We ran r2SCAN+rVV10 on the reaction Zn-O + NH3 → Zn-NH2 + H-O of one molecule with one Zn-O bond in ZnSnO3 with an amorphous structure (at one 1.92 Å bond between the attacked Zn (bonded to 4 O) and the leaving O (bonded to 2 Zn and 1 Sn, at 123° and 125° to the bond), selected for its low transition state) (remark: a learned potential made the glass; other bonds change too; rough, as the saddle's unstable mode wasn't resolved; the attacked bond doesn't fully break) and found that its zero-point energy correction to the transition-state energy relative to the free gas and the empty glass is 0.11 eV.